r²SCAN gives tetragonal Ba$_2$Pt$_5$Si in I4mm, No. 107 a density of states at the Fermi energy including spin-orbit interaction of 0.35 per eV per atom.
r²SCAN predicts that CaAu4Ga2Sn in R-3m has a density of states at the Fermi energy including spin-orbit interaction of 0.29 per eV per atom.
r²SCAN gives tetragonal Y$_5$Ir$_2$Zn in I4/mcm, No. 140 a density of states at the Fermi energy including spin-orbit interaction of 0.66 per eV per atom and a cohesion energy calculated with SO coupling of 4.97 eV per atom.
r²SCAN predicts that hexagonal Y$_6$ZnSn$_2$ in P$\bar{6}$2m, No. 189 has a density of states at the Fermi energy including spin-orbit interaction of 0.52 per eV per atom.
r²SCAN predicts that monoclinic Ti$_8$GeBi$_2$ in C2/m, No. 12 has a density of states at the Fermi energy including spin-orbit interaction of 0.66 per eV per atom.
r²SCAN gives orthorhombic Ca$_4$AuZn$_3$ in Pmm2, No. 25 a density of states at the Fermi energy including spin-orbit interaction of 0.67 per eV per atom.
r2SCAN+rVV10 predicts that hexagonal CaLaTe$_2$ in P6$_3$/mmc, No. 194 has a density of states at the Fermi energy including spin-orbit interaction of 0.12 per eV per atom.
r²SCAN predicts that Sc4ZnSnO in Cmcm has a density of states at the Fermi energy including spin-orbit interaction of 0.32 per eV per atom.